Calculations on substitutional silicon at the Hf site in the 180° polarization domain wall lying on (010) in Pca2_1 HfO2 (defect at (0, 0, 0) of the nonpolar prototype cell, charge state 0, one per 53 Å² of a wall that preserves the tetragonal pattern and polar-layer registry) with HSE06 on r2SCAN+rVV10 geometries (remark: not checked against measurements; the wall slides freely from some places; the wall is held partway through a step, so it depends on the defects' spacing) yield a binding energy to the wall (positive if they attract) of 0.875 eV.